## silica, O PKA, α-quartz structure, PKA coordinated by 2 Si, 180-atom supercell, T = 0 K, recoil direction ~3° from [10-10] and 28° from the direction to a bonded neighbor, impact parameter 0.8 Å to the Si atom 1.4 Å ahead, single trajectory at a PKA energy of 39.1 eV
r2SCAN molecular dynamics results
number of vacant O sites left: 1
number of vacant Si sites left: 0.00
number of atoms left out of place (interstitial, shifted or on another element's site): 4
number of atoms that took a like atom's site: 0.00
final distance of the struck atom from its site: 3.8 Å